Crystal, Symmetry, System, Theory, Result
BaFeSbO6, "P312, no. 149", "collinear AFM, moments changing sign from one (10-11) plane to the next", HSE06, maximum atom-resolved spin moment 2.861 Bohr magnetons
Fe6GaGe, "P4/mmm, no. 123", -, PBEsol, average volume per atom 11.6 Å3/atom